Computed values

Formula & System & Method & Remark & Relative weight of the specified vibration in the band [%] \\
\hline
amorphous SiO2 with 4.1 OH/nm² & band of the rock of CH3 bonded to N (the 2nd highest in wavenumber of 4 such; 2 modes per cell) at the reacting site before the step O-H* + O-SiMe2(NMe2)* → (O)2SiMe2* + HNMe2 (earlier: SiMe2(NMe2)2 binds at O-H and loses NMe2 as HNMe2), computational cell 1.5 nm² in area & r2SCAN+rVV10 & one small patch, and a learned potential made the glass & 56 \\